Relaxed structures from a DFT study of interstitial Ag at the perfect screw dislocation in ZnS (F-43m)

They can include metastable forms and reference structures, such as a clean host or a free molecule. Learned potentials proposed many of the starting structures, and made any amorphous part.

The defect in the dipole's cell (AgS288Zn288, charge +2), relaxed in r2SCAN:
577
Lattice="20.1315 -18.6379 1.9058 19.5898 18.6379 -1.9058 0 0 15.2456" pbc="T T T"
Zn 13.953 9.618 -0.702
Zn 27.174 9.759 -0.742
S 13.952 11.949 -0.674
Zn 24.966 6.641 -0.628
S 18.363 8.894 -0.554
S 24.975 8.97 -0.596
S 22.775 5.842 -0.525
Zn 18.359 6.562 -0.529
Zn 20.557 9.695 -0.516
Zn 16.144 12.744 -0.476
S 20.551 12.027 -0.416
Zn 22.743 12.83 -0.44
S 16.103 15.075 -0.246
S 22.7 15.159 -0.22
Zn 18.29 15.889 -0.165
S 1.885 -0.39 0.156
Zn 37.188 0.341 0.229
Zn 4.064 0.424 0.21
Zn 25.162 -2.683 0.281
S 34.972 -0.469 0.306
Zn 11.919 -2.746 0.399
S 8.472 -0.35 0.406
S 4.03 2.747 0.443
Ag 31.793 -0.721 0.454
S 29.626 -3.473 0.559
Zn 6.22 3.532 0.618
Zn 32.757 3.472 0.661
S 6.223 5.861 0.667
Zn 29.622 -5.838 0.76
S 32.712 5.802 0.794
Zn 8.432 6.6 0.886
Zn 10.633 9.696 0.94
S 30.469 2.882 0.988
Zn 28.272 6.65 1.038
Zn 9.792 -5.758 1.127
S 10.656 2.674 1.067
S 12.852 5.77 1.118
S 28.281 8.977 1.139
Zn 10.635 0.347 1.162
S 15.063 8.863 1.216
S 7.588 -6.546 1.306
Zn 31.801 -3.282 1.33
Zn 12.864 3.433 1.271
Zn 26.059 3.549 1.339
S 26.079 5.871 1.267
Zn 15.058 6.532 1.276
Zn 17.259 9.654 1.349
Zn 23.865 9.736 1.324
S 9.807 -3.426 1.359
S 17.286 2.668 1.446
S 19.474 5.801 1.383
Zn 21.665 6.604 1.382
S 21.671 8.935 1.382
S 17.254 11.986 1.427
S 23.863 12.068 1.443
S 23.883 2.741 1.489
Zn 19.476 3.471 1.502
Zn 19.445 12.788 1.5
Zn 5.294 -2.663 1.626
S 15.129 -0.465 1.57
S 28.16 -0.369 1.666
Zn 17.313 0.34 1.663
Zn 23.902 0.418 1.71
Zn 30.061 0.812 1.705
S 19.4 15.116 1.717
Zn 21.584 15.929 1.713
S 21.73 -0.396 1.751
S 19.663 -3.519 2.063
Zn 15.255 -2.769 2.076
Zn 21.845 -2.716 2.085
S 5.171 -0.358 2.096
S 38.305 -0.432 2.101
Zn 0.771 0.384 2.08
S 26.288 -3.459 2.241
Zn 19.753 -15.163 2.317
Zn 19.706 -5.846 2.291
S 13.083 -3.556 2.311
Zn 7.341 0.448 2.312
Zn 33.869 0.399 2.341
S 17.555 -15.967 2.366
S 19.742 -12.832 2.43
Zn 21.938 -12.035 2.442
S 21.938 -9.702 2.428
S 17.516 -6.638 2.35
S 24.126 -6.58 2.363
Zn 28.477 -2.669 2.383
Zn 15.332 -12.072 2.535
Zn 17.525 -8.968 2.451
Zn 24.134 -8.915 2.495
Zn 26.322 -5.799 2.478
S 33.844 2.707 2.539
S 7.335 2.765 2.534
S 15.326 -9.745 2.583
Zn 13.104 -5.87 2.555
S 28.56 -9.699 2.68
S 30.761 -6.594 2.717
Zn 31.613 6.616 2.732
S 31.652 -0.385 2.812
S 9.541 5.809 2.82
Zn 10.899 -8.905 2.868
Zn 9.538 3.473 2.928
Zn 29.312 3.664 2.943
S 11.742 8.905 2.873
S 10.9 -6.573 2.988
S 29.374 5.945 2.958
Zn 11.747 6.566 2.995
Zn 32.982 -5.917 3.131
Zn 13.952 9.637 3.102
Zn 27.175 9.763 3.073
S 13.958 11.971 3.13
Zn 6.471 -5.778 3.242
S 11.808 -0.523 3.215
S 13.972 2.641 3.207
S 16.169 5.761 3.194
Zn 24.967 6.646 3.185
S 24.977 8.975 3.217
S 32.929 -3.565 3.304
S 27.162 2.79 3.257
Zn 16.169 3.429 3.331
S 22.777 5.842 3.287
Zn 18.363 6.56 3.281
S 18.37 8.892 3.255
Zn 20.563 9.693 3.293
Zn 16.153 12.756 3.333
Zn 8.595 -2.619 3.414
Zn 13.983 0.301 3.428
S 20.589 2.706 3.422
Zn 22.773 3.514 3.392
S 20.558 12.025 3.392
Zn 22.749 12.829 3.369
S 6.425 -3.443 3.482
Zn 27.063 0.475 3.549
Zn 35.132 -2.771 3.568
S 18.438 -0.428 3.599
Zn 20.619 0.38 3.637
S 16.106 15.082 3.552
S 22.708 15.158 3.586
Zn 18.291 15.891 3.64
S 24.945 -0.377 3.671
Zn 18.549 -2.745 3.947
S 16.37 -3.546 4.001
S 22.957 -3.491 4.024
S 1.886 -0.39 3.96
Zn 37.197 0.347 4.04
Zn 4.064 0.424 4.017
Zn 25.138 -2.689 4.097
S 35.006 -0.475 4.127
S 20.86 -15.928 4.211
S 20.816 -6.611 4.211
Zn 23.006 -5.82 4.249
Zn 11.92 -2.744 4.211
S 8.475 -0.349 4.213
Zn 16.471 -15.169 4.298
Zn 23.052 -15.125 4.257
Zn 18.639 -12.061 4.344
Zn 20.828 -8.942 4.327
Zn 16.408 -5.869 4.253
S 4.03 2.747 4.253
S 16.439 -12.844 4.426
S 23.048 -12.795 4.35
S 18.633 -9.731 4.354
S 25.249 -9.676 4.416
S 27.45 -6.566 4.409
S 29.649 -3.434 4.374
Zn 6.22 3.533 4.428
Zn 25.245 -12.01 4.465
Zn 14.221 -8.967 4.503
S 14.217 -6.643 4.45
Zn 32.728 3.492 4.487
S 6.224 5.861 4.478
Zn 27.453 -8.909 4.56
Zn 29.651 -5.787 4.586
S 32.708 5.816 4.613
S 12.01 -9.694 4.746
Zn 8.432 6.602 4.696
Zn 10.635 9.701 4.75
S 30.477 2.818 4.759
Zn 9.793 -5.755 4.94
Zn 30.339 0.549 4.889
S 10.657 2.675 4.876
S 12.854 5.77 4.926
Zn 28.257 6.686 4.901
Zn 10.638 0.348 4.972
S 15.067 8.861 5.012
S 28.277 9.003 4.968
S 7.588 -6.542 5.119
Zn 12.866 3.434 5.08
S 26.069 5.888 5.09
Zn 15.06 6.531 5.081
Zn 23.865 9.738 5.139
S 9.808 -3.423 5.172
Zn 31.755 -2.7 5.227
Zn 26.047 3.568 5.174
S 19.475 5.801 5.196
Zn 21.666 6.605 5.195
S 21.672 8.936 5.195
Zn 17.261 9.654 5.155
S 17.263 11.985 5.23
S 17.288 2.668 5.259
S 23.874 2.748 5.311
Zn 19.477 3.471 5.316
S 23.862 12.07 5.257
Zn 19.452 12.788 5.308
Zn 5.3 -2.664 5.434
S 15.13 -0.464 5.383
S 28.256 -0.342 5.412
Zn 17.315 0.34 5.476
S 19.415 15.115 5.516
Zn 21.596 15.93 5.518
S 21.712 -0.396 5.578
Zn 23.875 0.427 5.565
S 19.658 -3.52 5.877
Zn 15.256 -2.768 5.889
Zn 21.839 -2.715 5.902
S 5.178 -0.358 5.902
S 38.32 -0.43 5.905
Zn 0.781 0.385 5.888
S 26.274 -3.457 6.049
Zn 19.755 -15.161 6.132
Zn 19.704 -5.846 6.104
S 13.084 -3.554 6.123
Zn 33.849 0.322 6.081
Zn 7.346 0.448 6.121
S 17.559 -15.963 6.181
S 19.743 -12.83 6.242
S 21.94 -9.701 6.239
S 17.515 -6.639 6.163
S 24.13 -6.578 6.174
Zn 28.445 -2.644 6.156
Zn 21.939 -12.034 6.255
Zn 17.525 -8.968 6.263
Zn 24.136 -8.913 6.306
Zn 26.328 -5.799 6.286
S 31.669 -0.514 6.348
S 33.826 2.656 6.335
S 7.337 2.765 6.344
Zn 15.333 -12.071 6.351
S 15.326 -9.744 6.396
Zn 13.106 -5.867 6.369
S 28.562 -9.698 6.489
S 30.768 -6.597 6.523
S 9.542 5.807 6.63
Zn 31.602 6.609 6.554
Zn 10.901 -8.898 6.686
Zn 9.54 3.472 6.738
Zn 29.35 3.573 6.723
S 11.744 8.897 6.68
S 10.902 -6.567 6.803
S 29.382 5.884 6.763
Zn 11.748 6.561 6.804
Zn 32.972 -5.876 6.919
Zn 13.956 9.626 6.899
Zn 27.171 9.772 6.902
S 13.971 11.952 6.903
S 11.806 -0.522 7.027
S 13.971 2.641 7.017
S 16.168 5.762 7.003
Zn 24.96 6.652 7.01
S 24.973 8.98 7.035
Zn 6.471 -5.777 7.056
S 32.957 -3.551 7.088
S 27.173 2.785 7.06
Zn 16.168 3.43 7.142
S 22.772 5.847 7.105
Zn 18.362 6.562 7.092
S 18.366 8.895 7.067
Zn 20.56 9.696 7.105
Zn 16.157 12.751 7.135
Zn 8.593 -2.618 7.228
Zn 13.982 0.302 7.24
S 20.586 2.708 7.239
Zn 22.769 3.52 7.213
S 20.554 12.028 7.207
Zn 22.746 12.831 7.183
S 6.423 -3.442 7.297
Zn 27.158 0.47 7.322
S 16.143 15.076 7.347
Zn 35.136 -2.771 7.384
S 18.434 -0.428 7.417
S 22.702 15.16 7.403
Zn 18.318 15.891 7.441
S 25.007 -0.365 7.473
Zn 20.612 0.383 7.464
S 16.369 -3.548 7.814
S 22.962 -3.486 7.836
Zn 18.547 -2.745 7.762
S 1.907 -0.389 7.761
Zn 37.202 0.349 7.836
Zn 4.081 0.426 7.824
Zn 25.142 -2.678 7.91
S 35.019 -0.47 7.902
S 20.865 -15.927 8.024
S 20.818 -6.61 8.022
Zn 11.919 -2.744 8.024
S 8.472 -0.349 8.027
Zn 16.443 -15.191 8.109
Zn 23.055 -15.124 8.069
Zn 20.827 -8.942 8.138
Zn 16.406 -5.871 8.065
Zn 23.009 -5.816 8.058
S 29.669 -3.446 8.146
S 4.035 2.748 8.064
S 16.433 -12.86 8.237
S 23.049 -12.794 8.162
Zn 18.632 -12.068 8.155
S 18.632 -9.735 8.166
S 25.25 -9.676 8.227
S 27.454 -6.57 8.218
Zn 6.224 3.532 8.239
Zn 25.246 -12.01 8.276
Zn 14.218 -8.972 8.316
S 14.216 -6.647 8.263
Zn 32.723 3.457 8.283
S 6.224 5.86 8.289
Zn 27.455 -8.911 8.369
Zn 29.657 -5.788 8.385
Zn 30.487 0.386 8.4
S 32.708 5.789 8.42
S 30.505 2.705 8.524
Zn 8.433 6.596 8.507
S 12.007 -9.701 8.561
Zn 10.634 9.684 8.557
S 10.656 2.673 8.688
S 12.853 5.767 8.737
Zn 28.272 6.65 8.7
Zn 9.793 -5.753 8.755
Zn 10.635 0.347 8.784
S 15.064 8.857 8.82
S 28.28 8.976 8.778
S 7.586 -6.535 8.938
Zn 12.864 3.432 8.892
S 26.074 5.877 8.901
Zn 15.059 6.528 8.891
S 9.807 -3.422 8.985
Zn 31.81 -2.727 8.996
Zn 26.062 3.553 8.976
S 19.469 5.804 9.009
Zn 21.66 6.609 9.01
S 21.666 8.939 9.009
Zn 17.257 9.656 8.967
Zn 23.86 9.741 8.955
S 17.254 11.988 9.046
S 17.283 2.67 9.072
S 23.884 2.746 9.122
Zn 19.472 3.475 9.129
S 23.859 12.072 9.072
Zn 19.444 12.792 9.123
Zn 5.295 -2.663 9.249
S 15.126 -0.466 9.196
S 28.339 -0.348 9.189
Zn 17.309 0.342 9.291
S 19.403 15.12 9.342
Zn 21.586 15.932 9.337
S 21.738 -0.392 9.388
Zn 23.912 0.423 9.364
S 19.663 -3.518 9.689
Zn 15.254 -2.77 9.702
Zn 21.844 -2.712 9.714
S 5.173 -0.358 9.72
S 38.365 -0.427 9.683
Zn 0.815 0.393 9.686
Zn 33.869 0.301 9.847
Zn 19.753 -15.16 9.942
Zn 19.705 -5.846 9.915
S 13.083 -3.557 9.935
S 26.288 -3.46 9.854
Zn 28.461 -2.642 9.906
Zn 7.342 0.446 9.936
S 17.558 -15.963 9.989
S 17.516 -6.641 9.974
S 24.131 -6.578 9.983
S 31.711 -0.554 10.041
S 19.742 -12.829 10.053
Zn 21.937 -12.034 10.065
S 21.939 -9.7 10.05
Zn 17.522 -8.971 10.074
Zn 24.136 -8.913 10.115
Zn 26.331 -5.801 10.09
S 33.831 2.641 10.143
Zn 15.326 -12.083 10.161
S 15.325 -9.753 10.206
Zn 13.104 -5.872 10.181
S 7.335 2.763 10.157
S 28.56 -9.705 10.3
S 30.77 -6.617 10.327
S 9.54 5.803 10.442
Zn 31.604 6.588 10.356
Zn 10.898 -8.906 10.499
Zn 29.388 3.503 10.48
S 11.74 8.891 10.495
S 10.9 -6.574 10.615
Zn 9.538 3.469 10.551
S 29.395 5.83 10.557
Zn 11.745 6.556 10.617
Zn 32.991 -5.95 10.698
Zn 13.957 9.604 10.714
Zn 27.173 9.76 10.706
S 13.969 11.929 10.718
S 33.033 -3.638 10.823
S 11.804 -0.524 10.839
S 13.968 2.641 10.83
S 16.163 5.765 10.818
Zn 24.962 6.646 10.815
S 24.973 8.975 10.844
Zn 6.467 -5.775 10.873
S 27.194 2.763 10.86
S 22.772 5.845 10.914
Zn 18.357 6.564 10.906
S 18.361 8.896 10.88
Zn 20.554 9.698 10.919
Zn 8.591 -2.619 11.041
S 20.587 2.708 11.048
Zn 16.164 3.432 10.955
Zn 22.77 3.517 11.018
S 20.549 12.029 11.02
Zn 16.148 12.75 10.954
Zn 22.741 12.832 10.996
S 6.42 -3.441 11.111
Zn 13.978 0.301 11.052
Zn 27.209 0.445 11.093
Zn 35.181 -2.786 11.174
S 18.439 -0.428 11.225
S 16.113 15.08 11.187
S 22.698 15.161 11.217
S 25.044 -0.368 11.278
Zn 20.62 0.382 11.267
Zn 18.294 15.895 11.266
S 16.37 -3.549 11.625
S 22.972 -3.484 11.646
Zn 18.548 -2.745 11.573
S 35.137 -0.472 11.62
S 1.889 -0.387 11.588
Zn 4.068 0.424 11.643
Zn 37.293 0.364 11.61
Zn 25.156 -2.681 11.714
S 20.871 -15.921 11.832
S 20.819 -6.609 11.832
Zn 11.917 -2.746 11.835
S 8.471 -0.35 11.841
Zn 16.442 -15.196 11.919
Zn 23.059 -15.121 11.879
Zn 20.826 -8.942 11.949
Zn 16.406 -5.873 11.876
Zn 23.011 -5.816 11.867
S 29.68 -3.485 11.937
S 4.031 2.747 11.876
S 16.432 -12.863 12.048
S 23.049 -12.792 11.973
Zn 18.63 -12.068 11.965
S 18.631 -9.735 11.977
S 25.246 -9.679 12.037
S 27.447 -6.582 12.027
Zn 25.246 -12.012 12.087
Zn 14.216 -8.979 12.125
S 14.216 -6.653 12.073
Zn 32.736 3.448 12.083
Zn 6.221 3.529 12.051
S 6.221 5.857 12.101
Zn 27.451 -8.921 12.179
Zn 29.651 -5.82 12.186
Zn 30.464 0.394 12.154
S 32.71 5.78 12.231
S 30.514 2.693 12.345
Zn 8.43 6.591 12.319
S 12.007 -9.718 12.37
Zn 10.627 9.676 12.371
S 10.655 2.673 12.501
Zn 28.281 6.63 12.485
Zn 9.791 -5.758 12.565
Zn 10.634 0.346 12.597
S 12.851 5.768 12.552
S 15.058 8.862 12.647
S 28.283 8.96 12.579
S 7.586 -6.545 12.746
Zn 31.878 -2.917 12.67
Zn 12.863 3.432 12.705
S 26.079 5.866 12.703
Zn 15.056 6.53 12.709
S 9.806 -3.426 12.796
Zn 26.066 3.543 12.763
S 19.469 5.803 12.819
Zn 21.661 6.607 12.819
S 21.666 8.938 12.818
Zn 17.254 9.654 12.782
Zn 23.86 9.738 12.763
S 17.283 2.67 12.882
S 23.887 2.741 12.925
Zn 19.472 3.474 12.938
S 17.248 11.987 12.862
S 23.859 12.07 12.881
Zn 19.439 12.79 12.936
S 15.127 -0.466 13.005
S 28.377 -0.351 13.013
Zn 5.292 -2.662 13.062
Zn 17.31 0.341 13.098
Zn 21.581 15.93 13.15
S 21.743 -0.394 13.191
Zn 23.917 0.417 13.155
S 19.396 15.119 13.155
S 32 -0.709 13.374
S 19.666 -3.518 13.499
Zn 15.253 -2.77 13.511
Zn 21.849 -2.714 13.523
S 5.17 -0.358 13.534
S 38.315 -0.424 13.536
Zn 34.08 0.325 13.547
Zn 0.78 0.386 13.518
Zn 19.706 -5.846 13.726
S 13.082 -3.559 13.745
S 26.301 -3.46 13.665
Zn 28.47 -2.64 13.667
Zn 7.34 0.446 13.749
S 17.571 -15.954 13.798
Zn 19.763 -15.151 13.751
S 17.516 -6.641 13.785
S 24.13 -6.577 13.794
S 19.745 -12.823 13.864
Zn 21.941 -12.03 13.876
S 21.939 -9.698 13.861
Zn 17.522 -8.972 13.885
Zn 24.136 -8.912 13.926
Zn 26.329 -5.803 13.897
Zn 15.326 -12.084 13.969
S 15.324 -9.755 14.018
Zn 13.103 -5.874 13.99
S 33.837 2.633 13.953
S 7.334 2.764 13.969
S 28.554 -9.71 14.113
S 30.756 -6.622 14.149
Zn 31.602 6.593 14.159
Zn 10.898 -8.912 14.304
Zn 29.356 3.504 14.275
S 9.539 5.806 14.255
S 11.739 8.897 14.311
S 10.9 -6.579 14.423
Zn 9.538 3.47 14.363
S 29.392 5.834 14.362
Zn 11.745 6.56 14.432
Zn 32.993 -6.011 14.52
S 11.805 -0.524 14.65
S 13.969 2.641 14.642
S 16.165 5.764 14.631
Zn 6.467 -5.777 14.679
S 32.998 -3.69 14.655
S 27.181 2.763 14.67
Zn 16.166 3.431 14.766
Zn 22.773 3.514 14.822
S 6.421 -3.443 14.921
Zn 8.591 -2.619 14.851
Zn 13.98 0.301 14.863
Zn 27.192 0.456 14.877
S 20.589 2.707 14.855
Zn 35.137 -2.785 15.016
S 18.438 -0.429 15.032
S 25.034 -0.372 15.078
Zn 20.618 0.381 15.068
S 16.369 -3.549 15.435
Zn 18.548 -2.746 15.381
S 22.977 -3.484 15.457
S 20.865 -15.926 15.645
S 20.82 -6.608 15.644
Zn 16.45 -15.186 15.728
Zn 23.055 -15.125 15.691
Zn 16.405 -5.872 15.686
Zn 23.012 -5.816 15.681
S 23.047 -12.795 15.784
Zn 18.634 -12.066 15.777
S 18.632 -9.734 15.788
S 25.242 -9.682 15.849
Zn 20.827 -8.941 15.761
S 27.428 -6.585 15.843
S 16.435 -12.858 15.859
Zn 25.243 -12.014 15.899
Zn 14.215 -8.977 15.935
S 14.215 -6.651 15.884
Zn 27.446 -8.927 15.993
S 12.006 -9.715 16.179
